Calculated properties

## orthorhombic Tl₂HgSe₂ (thallium mercury selenide) (Pbam), (010) surface plane, 11.4 Å film
PBEsol results
electron affinity: 4.42 eV

## trigonal InAl₂P₂Sb (P3m1), (112̄0) surface plane, 8.1 Å film
HSE06 results
electron affinity: 3.90 eV

## trigonal BaZrPd₂Sb₂ (barium zirconium palladium antimonide) (P3̄m1), (112̄0) surface plane, 4.6 Å film
HSE06 results
electron affinity: 3.50 eV

## MgCuP (P63mc), (11-20) surface, 9.9 Å film
PBEsol results
remark: doubtful: the cells may differ in a second way, such as a distortion that only some of them made, so their differences needn't come from the stated change
electron affinity: 3.41 eV